Calculations on the (110) surface of RuPt2Ni2Al5 (P4mm) (film 8.5 angstroms in thickness) with HSEsol+SOC yield a work function φ of 4.96 eV.
With DFT-LDA, we obtain for a free-standing 2D crystal of silver(I) tricyanomethanide (AgC4N3) (Ima2) (1L) an E_vac − E_CBM of 2.81 eV.
Calculations on InGaAl8As8Sb2 (Pm) with HSE06 hybrid DFT yield a calculated energy band gap of 1.26 eV.
Calculations on a neutral vacant Ti site (Vac_Ti) (15-fold site) in Ti7Nb3Ga3Sb3 (P-62m) (cell size N_atoms = 32) with GGA-PBEsol yield a D(E) averaged from about 0.4 eV below to about 0.4 eV above EF of 0.821 states/eV per atom.
Calculations on Ba6IrPtAu2 (R3) with r2SCAN meta-GGA yield a D(E) averaged from about 0.4 eV below to about 0.4 eV above EF of 0.634 states/eV per atom.
With HSE06 hybrid DFT, we obtain for PtNiCu6 (C2/m) a calculated energy band gap of 0.00 eV.
Calculations on the (11-20) surface of HfTi3Bi2P2 (P3m1) (3.7 Å film) with PBEsol+DMFT yield a maximum long-time d-shell magnetic moment in the paramagnetic phase of 0.284 μ_B, a maximum instantaneous local moment of a d shell of 1.621 μ_B and a quasiparticle mass enhancement factor m*/mb of 1.254.
Calculations on Co at the Bi position (Co_Bi) (next to 6 Te) in Bi3Te2S (P-3m1) (1/18 substitution) with r²SCAN+rVV10 yield an a of 4.288 Å, a lattice constant c of 23.64 Å, an average distance from the dopant site to its 6 nearest neighbors of 2.674 Å and a ΔV/V (per-atom volumes) of -2.219 %.
Calculations on a neutral vacant Ti site (Vac_Ti) (site 2 of 5) in Ti12PtIn3 (P4/mmm) (cell size N_atoms = 32) with r²SCAN+SOC yield a D(E) averaged from about 0.4 eV below to about 0.4 eV above EF of 1.216 states/eV per atom.
Calculations on a (110) film of Au8Ag (about 12 Å thick ({100} on the underlying cubic axes)) with HSEsol yield a calculated energy band gap of 0.00 eV.
Calculations on Mn at the Al position (Mn_Al) in L12 trinickel aluminide (1/8 substitution) with HSE06 hybrid DFT yield a ΔE_sub of 0.95 eV.
Calculations on Au2FeCoF12 (P-1) with r²SCAN+rVV10 yield a heat of formation of -1.74 eV atom⁻¹.
With r2SCAN meta-GGA, we obtain for ScTiPd3Au4 (Cm) a heat of formation of -0.60 eV atom⁻¹.
With GGA-PBEsol, we obtain for the neutral Ca self-interstitial (Ca_i) in Ca2AgGa3Al4 (P-4m2) (30-atom supercell, elemental reference states) a defect formation energy of 2.61 eV.
Calculations on Sc4Ru3Ga (R-3m) with SevenNet-l3i5 (machine-learned potential) yield a C44 of 31.78 GPa, a νH of 0.400, a longitudinal sound velocity vl (polycrystalline) of 4.974 km/s, an aggregate shear-wave velocity VS of 2.030 km/s and a Debye temperature from elastic constants of 266.0 K.
Calculations on Ca4Ag2AuBi (R-3m) with PET-OMat-S (machine-learned potential) yield a heat of formation of -0.58 eV atom⁻¹.
With TPSS, we obtain for CsRbMg2P2 (P4mm) an electron effective mass of 0.28 m_0.
With HSE06 hybrid DFT, we obtain for the (10-10) surface of Ba3Se2Po (P-3m1) (12.3 Å film) a valence band maximum below the vacuum level of 4.24 eV.
With SCAN, we obtain for HfTiZr4Ga4 (P4/m) (remark: doubtful: it includes the strain energy of another functional's geometry) a heat of formation of -0.65 eV atom⁻¹.
Calculations on V3Co (Pm-3n) with rSCAN yield a D(E) averaged from about 0.4 eV below to about 0.4 eV above EF of 0.951 states/eV per atom.
With TASK, we obtain for a neutral Ir-on-Si antisite (next to 3 Ir) in Ca3Ir2Si4 (C2/m) (27-atom cell) a D(E) averaged from about 0.4 eV below to about 0.4 eV above EF of 0.384 states/eV per atom.
Calculations on the (110) surface of Ag4Cu (P4/mmm) (film 4.0 angstroms in thickness) with r2SCAN meta-GGA (remark: doubtful) yield a D(E) averaged from about 0.2 eV below to about 0.2 eV above EF of 0.358 states/eV per atom.
Calculations on the (110) surface of NbReS2Te2 (Imm2) (film 10.2 angstroms in thickness) with GGA-PBEsol yield a work function φ of 4.71 eV.
Calculations on Mn substituting for Nb in NbAs2 (C2/m) (1 in 16) with PET-OMat-S (machine-learned potential) yield a ΔE_sub of 1.45 eV.
With MS0, we obtain for neutral antisite Si on the Pd sublattice (Si_Pd) (site 3 of 3) in Pd3NiSi4 (Pm) (32-atom supercell, elemental reference states) (remark: doubtful: it includes the strain energy of another functional's geometry) a defect formation energy of 2.91 eV.
Calculations on a neutral vacant Br site (Vac_Br) (site 3 of 3) in NbSeBr3 (P2/c) (cell size N_atoms = 40) with PBEsol+DMFT yield a maximum long-time d-shell magnetic moment in the paramagnetic phase of 0.999 μ_B and a maximum instantaneous local moment of a d shell of 1.752 μ_B.
With HSE06 hybrid DFT, we obtain for the (110) surface of Pb4GeTe5 (I4) (film 14.2 angstroms in thickness) a specific surface energy of 0.22 J/m².
Calculations on a neutral vacant Ba site (Vac_Ba) in Ba2MgAu4Zn3 (P-4m2) (30-atom supercell, elemental reference states) with HSE06 hybrid DFT (remark: doubtful: it includes the strain energy of another functional's geometry) yield a defect formation energy of 2.79 eV.
With GGA-PBEsol, we obtain for RhAsP (P2_1/c) a reciprocal of the direction-averaged inverse hole effective mass of 0.238 m_0, a GH of 100.0 GPa, an aggregate Young's modulus Y (VRH) of 250.7 GPa, a νH of 0.253 and a longitudinal sound velocity vl (polycrystalline) of 6.480 km/s.
With HSE06 hybrid DFT, we obtain for Sb at the Si position (Sb_Si) (next to 3 Ge and 1 Sn) in Si2GeSn (R-3m) (1/16 substitution) (remark: doubtful: it includes the strain energy of another functional's geometry) a ΔE_sub of 0.59 eV.
Calculations on the (001) surface of Fe2Al3 (I4/mmm) (film 21.4 angstroms in thickness) with DFT-LDA yield a work function φ of 3.39 eV.
With r2SCAN meta-GGA, we obtain for a (010) thin film of TiMo3 (film thickness ~9 Å, {110}-oriented with respect to the parent cubic axes) a D(E) averaged from about 0.2 eV below to about 0.2 eV above EF of 0.928 states/eV per atom.